First-principles data

VFeNi$_6$ in No. 225 was studied in PBEsol (remark: doubtful), where its density of electronic states g(E) within roughly 0.2 eV on either side of the Fermi level equals 0.743 states/eV per atom and its degree of spin polarisation around E$_F$ equals -0.18 %.
hexagonal close-packed La (initially HCP) was studied in rSCAN, where its density of electronic states g(E) within roughly 0.2 eV on either side of the Fermi level equals 1.901 states/eV per atom, its mean magnitude of the group velocity on the Fermi surface equals 3.549 10⁵ m/s and its energy relative to the body-centred cubic (bcc) structure equals -91.94 meV atom⁻¹.